Computed values

Compound	Case	Functional	Remark	Core-level Al 2p binding-energy shift (relative to the mean line inside the amorphous Al2O3 without the defect) [eV]
β-Ga$_2$O$_3$(-201) capped with amorphous Al$_2$O$_3$	Al atom (bonded to 5 O at 1.80 to 1.90 Å; 3.4 Å from the defect's centre; 4.0 Å into the amorphous Al2O3 from the interface) at an O vacancy (charge 0; 1.9 Å into the amorphous Al2O3 from the interface) in a stack	r2SCAN ΔSCF on HSE06 geometries	atoms' shifts narrowly missed their lab check; one small model of the interface; the glass has partly ordered; the frozen core made Al's shifts 12% off in test molecules	-0.37